LAK with a full core hole on r2SCAN geometries gives an O atom (neighbours Zn at 1.90 Å (which has 4 O), Zn at 1.97 Å (4 O), Zn at 2.01 Å (4 O), In at 2.27 Å (6 O)) in amorphous InGaZnO4 cooled from the melt at 270 K/ps (defect-free, melt-quenched sample 3, broadened by 1 eV, energy scale aligned to the experimental peak of ZnO) (remark: not checked against measurements; a learned potential made the glass) an O K-edge absorption cross section at the 1st of 3 peaks of 1.09 Mb, an O K-edge XAS intensity at the top of peak 2 of 3 (as a cross section) of 0.77 Mb and a maximum cross-section of the 3rd of 3 peaks in the O K-edge absorption spectrum of 0.36 Mb. r2SCAN with a full core hole predicts that an O atom (neighbours Ga at 1.86 Å (which has 4 O), Ga at 1.90 Å (4 O), In at 2.18 Å (5 O); 2.46 Å from the defect) at an O vacancy (charge 0; the missing O was bonded to 3 In; nearest metals In at 1.6 Å, In at 2.0 Å, In at 2.2 Å, Ga at 3.0 Å and Zn at 3.2 Å) in amorphous oxide with a metal composition of In:Ga:Zn = 4:2:3 (1 eV line broadening, absolute energy scale set by the measured peak of ZnO) (remark: not checked against measurements; a learned potential made the glass) has an O K-edge absorption cross section at the 1st of 2 peaks of 1.05 Mb and an O K-edge XAS intensity at the top of peak 2 of 2 (as a cross section) of 1.00 Mb. r2SCAN with a full core hole predicts that an O atom (neighbours Zn at 2.05 Å (which has 4 O), In at 2.15 Å (6 O), In at 2.21 Å (5 O), In at 2.27 Å (6 O); 2.4 Å from the defect) at an O vacancy (charge +2; the missing O was bonded to 4 In; nearest metals In at 2.2 Å, In at 2.4 Å, In at 2.4 Å, In at 2.4 Å and Zn at 3.6 Å) in amorphous In-Ga-Zn oxide (In:Ga:Zn = 5:1:3) (1 eV broadening, energy scale calibrated to ZnO's measured peak) (remark: not checked against measurements; a learned potential made the glass) has an O K-edge absorption cross section at the 1st of 3 peaks of 1.08 Mb, an O K-edge XAS intensity at the top of peak 2 of 3 (as a cross section) of 0.85 Mb and a maximum cross-section of the 3rd of 3 peaks in the O K-edge absorption spectrum of 0.34 Mb. LAK with a full core hole on r2SCAN geometries gives an O atom (neighbours Ga at 1.81 Å (which has 5 O), In at 2.13 Å (6 O), In at 2.18 Å (6 O)) in amorphous oxide with a metal composition of In:Ga:Zn = 3:1:1 (defect-free, melt-quenched sample 1, broadened by 1 eV, energy scale aligned to the experimental peak of ZnO) (remark: not checked against measurements; a learned potential made the glass) an O K-edge absorption cross section at the 1st of 2 peaks of 1.26 Mb and an O K-edge XAS intensity at the top of peak 2 of 2 (as a cross section) of 0.81 Mb. LAK with a full core hole on r2SCAN geometries gives an O atom (neighbours Zn at 1.93 Å (which has 4 O), Zn at 1.99 Å (4 O), Ga at 2.06 Å (5 O), In at 2.12 Å (6 O)) in amorphous oxide with a metal composition of In:Ga:Zn = 1:3:6 (defect-free, melt-quenched sample 4, broadened by 1 eV, energy scale aligned to the experimental peak of ZnO) (remark: not checked against measurements; a learned potential made the glass) an O K-edge absorption cross section at the 1st of 3 peaks of 0.97 Mb, an O K-edge XAS intensity at the top of peak 2 of 3 (as a cross section) of 0.86 Mb and a maximum cross-section of the 3rd of 3 peaks in the O K-edge absorption spectrum of 0.73 Mb. r2SCAN with a full core hole gives an O atom (neighbours Zn at 2.08 Å (which has 5 O), Zn at 2.09 Å (5 O), In at 2.10 Å (5 O), In at 2.12 Å (5 O)) in amorphous indium-zinc oxide (1:3 In:Zn) (defect-free, melt-quenched sample 2, broadened by 1 eV, energy scale aligned to the experimental peak of ZnO) (remark: not checked against measurements; a learned potential made the glass) an O K-edge absorption cross section at the 1st of 2 peaks of 0.71 Mb and an O K-edge XAS intensity at the top of peak 2 of 2 (as a cross section) of 0.93 Mb. r2SCAN with half a core hole predicts that an O atom (neighbours Ga at 1.87 Å (which has 4 O), In at 2.09 Å (5 O), In at 2.10 Å (4 O); 2.35 Å from the defect) at an O vacancy (charge 0; the missing O was bonded to 3 In; nearest metals In at 1.7 Å, In at 2.1 Å, In at 2.1 Å, In at 3.1 Å and In at 3.6 Å) in amorphous oxide with a metal composition of In:Ga:Zn = 10:1:1 (1 eV line broadening, absolute energy scale set by the measured peak of ZnO) (remark: not checked against measurements; a learned potential made the glass) has an O K-edge absorption cross section at the 1st of 2 peaks of 1.22 Mb and an O K-edge XAS intensity at the top of peak 2 of 2 (as a cross section) of 0.67 Mb. LAK with a full core hole on r2SCAN geometries gives an O atom (neighbours Ga at 1.89 Å (which has 5 O), In at 2.16 Å (5 O), In at 2.22 Å (6 O), In at 2.25 Å (5 O); 3.89 Å from the defect) at an O vacancy (charge +2; the missing O was bonded to 1 In and 2 Ga; nearest metals Ga at 2.1 Å, In at 2.3 Å, Ga at 2.8 Å, In at 3.4 Å and Ga at 3.4 Å) in amorphous indium-gallium oxide (3:1 In:Ga) (1 eV line broadening, absolute energy scale set by the measured peak of ZnO) (remark: not checked against measurements; a learned potential made the glass; includes a lasting rearrangement of the glass) an O K-edge absorption cross section at the 1st of 3 peaks of 0.97 Mb, an O K-edge XAS intensity at the top of peak 2 of 3 (as a cross section) of 0.78 Mb and a maximum cross-section of the 3rd of 3 peaks in the O K-edge absorption spectrum of 0.76 Mb. r2SCAN with half a core hole gives an O atom (neighbours Ga at 1.86 Å (which has 4 O), Zn at 1.91 Å (4 O), In at 2.13 Å (3 O); 3.41 Å from the defect) at an O vacancy (charge 0; the missing O was bonded to 1 In, 1 Ga and 2 Zn; nearest metals In at 1.5 Å, Zn at 2.2 Å, Zn at 2.3 Å, Ga at 2.7 Å and Zn at 3.5 Å) in amorphous oxide with a metal composition of In:Ga:Zn = 1:1:2 (1 eV line broadening, absolute energy scale set by the measured peak of ZnO) (remark: not checked against measurements; a learned potential made the glass) an O K-edge absorption cross section at the 1st of 3 peaks of 1.40 Mb, an O K-edge XAS intensity at the top of peak 2 of 3 (as a cross section) of 0.55 Mb and a maximum cross-section of the 3rd of 3 peaks in the O K-edge absorption spectrum of 0.46 Mb. LAK with a full core hole on r2SCAN geometries gives an O atom (neighbours Ga at 1.89 Å (which has 4 O), In at 2.11 Å (6 O), Zn at 2.14 Å (4 O), In at 2.25 Å (6 O); 3.95 Å from the defect) at an O vacancy (charge +2; the missing O was bonded to 2 In, 1 Ga and 1 Zn; nearest metals Zn at 2.2 Å, Ga at 2.4 Å, In at 2.4 Å, In at 2.6 Å and Zn at 3.5 Å) in amorphous oxide with a metal composition of In:Ga:Zn = 2:1:1 (1 eV line broadening, absolute energy scale set by the measured peak of ZnO) (remark: not checked against measurements; a learned potential made the glass) an O K-edge absorption cross section at the 1st of 4 peaks of 1.00 Mb, an O K-edge XAS intensity at the top of peak 2 of 4 (as a cross section) of 1.00 Mb, a maximum cross-section of the 3rd of 4 peaks in the O K-edge absorption spectrum of 0.78 Mb and a peak absorption cross section σ_peak at the oxygen K edge (4th peak out of 4) of 0.51 Mb. r2SCAN with a full core hole predicts that an O atom (neighbours In at 2.06 Å (which has 4 O), Ga at 2.14 Å (5 O), In at 2.19 Å (5 O), Zn at 2.28 Å (5 O); 2.59 Å from the defect) at an O vacancy (charge +2; the missing O was bonded to 3 In and 1 Ga; nearest metals In at 2.2 Å, In at 2.4 Å, Ga at 2.6 Å, In at 2.8 Å and In at 3.8 Å) in amorphous oxide with a metal composition of In:Ga:Zn = 4:1:1 (1 eV line broadening, absolute energy scale set by the measured peak of ZnO) (remark: not checked against measurements; a learned potential made the glass) has an O K-edge absorption cross section at the 1st of 5 peaks of 0.44 Mb, an O K-edge XAS intensity at the top of peak 2 of 5 (as a cross section) of 0.72 Mb, a maximum cross-section of the 3rd of 5 peaks in the O K-edge absorption spectrum of 0.73 Mb, a peak absorption cross section σ_peak at the oxygen K edge (4th peak out of 5) of 0.68 Mb and a peak absorption cross section σ_peak at the oxygen K edge (5th peak out of 5) of 0.44 Mb. r2SCAN with half a core hole gives an O atom (of a hydroxyl; neighbours Ga at 1.94 Å (which has 5 O), Zn at 2.03 Å (4 O); H at 0.968 Å; 0.97 Å from the defect) at interstitial H (charge +1; as a hydroxyl; nearest metals Ga at 2.5 Å, Zn at 2.5 Å, Zn at 2.6 Å, Zn at 2.7 Å and In at 2.8 Å) in amorphous In-Ga-Zn oxide (In:Ga:Zn = 1:1:4) (1 eV broadening, energy scale calibrated to ZnO's measured peak) (remark: not checked against measurements; a learned potential made the glass) an O K-edge absorption cross section at the 1st of 4 peaks of 0.98 Mb, an O K-edge XAS intensity at the top of peak 2 of 4 (as a cross section) of 1.39 Mb, a maximum cross-section of the 3rd of 4 peaks in the O K-edge absorption spectrum of 0.89 Mb and a peak absorption cross section σ_peak at the oxygen K edge (4th peak out of 4) of 0.73 Mb. r2SCAN with half a core hole gives an O atom (neighbours Ga at 1.89 Å (which has 5 O), In at 2.13 Å (5 O), In at 2.14 Å (6 O)) in amorphous indium-gallium oxide (1:1 In:Ga) (defect-free, melt-quenched sample 4, broadened by 1 eV, energy scale aligned to the experimental peak of ZnO) (remark: not checked against measurements; a learned potential made the glass) an O K-edge absorption cross section at the 1st of 3 peaks of 1.00 Mb, an O K-edge XAS intensity at the top of peak 2 of 3 (as a cross section) of 0.87 Mb and a maximum cross-section of the 3rd of 3 peaks in the O K-edge absorption spectrum of 0.75 Mb. r2SCAN with a full core hole gives an O atom (neighbours In at 2.05 Å (which has 5 O), In at 2.11 Å (5 O), In at 2.14 Å (4 O); 3.02 Å from the defect) at an O vacancy (charge 0; the missing O was bonded to 1 In and 2 Ga; nearest metals In at 1.6 Å, Ga at 1.7 Å, Ga at 2.9 Å, In at 3.1 Å and Zn at 3.4 Å) in amorphous oxide with a metal composition of In:Ga:Zn = 1:2:1 (1 eV line broadening, absolute energy scale set by the measured peak of ZnO) (remark: not checked against measurements; a learned potential made the glass; includes a lasting rearrangement of the glass) an O K-edge absorption cross section at the 1st of 4 peaks of 1.09 Mb, an O K-edge XAS intensity at the top of peak 2 of 4 (as a cross section) of 0.56 Mb, a maximum cross-section of the 3rd of 4 peaks in the O K-edge absorption spectrum of 0.69 Mb and a peak absorption cross section σ_peak at the oxygen K edge (4th peak out of 4) of 0.71 Mb. r2SCAN with a full core hole predicts that an O atom (of a hydroxyl; neighbours Ga at 2.04 Å (which has 5 O), Ga at 2.07 Å (5 O), Zn at 2.13 Å (5 O); H at 0.974 Å; 0.97 Å from the defect) at interstitial H (charge +1; as a hydroxyl; nearest metals Ga at 2.3 Å, Zn at 2.4 Å, Ga at 2.5 Å, Ga at 2.9 Å and In at 3.3 Å) in amorphous oxide with a metal composition of In:Ga:Zn = 2:1:2 (1 eV line broadening, absolute energy scale set by the measured peak of ZnO) (remark: not checked against measurements; a learned potential made the glass; includes a lasting rearrangement of the glass) has an O K-edge absorption cross section at the 1st of 3 peaks of 2.15 Mb, an O K-edge XAS intensity at the top of peak 2 of 3 (as a cross section) of 0.78 Mb and a maximum cross-section of the 3rd of 3 peaks in the O K-edge absorption spectrum of 0.60 Mb. LAK with a full core hole on r2SCAN geometries gives an O atom (neighbours Zn at 1.98 Å (which has 4 O), In at 2.05 Å (5 O), In at 2.16 Å (6 O)) in amorphous indium-zinc oxide (1:1 In:Zn) (defect-free, melt-quenched sample 2, broadened by 1 eV, energy scale aligned to the experimental peak of ZnO) (remark: not checked against measurements; a learned potential made the glass) an O K-edge absorption cross section at the 1st of 3 peaks of 0.93 Mb, an O K-edge XAS intensity at the top of peak 2 of 3 (as a cross section) of 0.92 Mb and a maximum cross-section of the 3rd of 3 peaks in the O K-edge absorption spectrum of 0.35 Mb.